Simulation summary

Crystal & System & Method & Remark & Desorption energy of both gaseous products [eV] \\
\hline
hydroxylated bixbyite In2O3(111), with 3.4 bridging OH per nm² & etch step *In + *OH + HF(g) + NH3(g) → *In-F + H2O(g) + NH3(g) (HF turning OH into H2O, with NH3 as the proton's relay), 1.78 nm² cell & rev-vdW-DF2//r²SCAN+rVV10 & not checked against measurements; a better way to the gas may need less; includes a rearrangement after desorption & 1.68 \\